Simulation summary

Crystal & Space group & System & Theory & Calculated band gap [eV] \\
\hline
AlBN₂ & R3 & - & HSE06@PBE & 3.40 \\
KOs₂S₆ & Fd3̄m & pressurized to 4 GPa & DFT-r2SCAN & 0.00 \\